Computed values

crystal  functional  adsorbate Al–I bond length [Å]
AlCpI adsorbed on Al/Sc-terminated Al3Sc(111)  rev-vdW-DF2  3.01